{"compound": "(001) Hf4CuSi4 surface", "space_group": "C2/m", "method": "r2SCAN", "surface energy σ [J m-2]": 1.95}
{"compound": "TaRu2", "space_group": "I4/mmm", "system": "(101) surface", "method": "r2SCAN+rVV10", "vacuum work function [eV]": 4.52}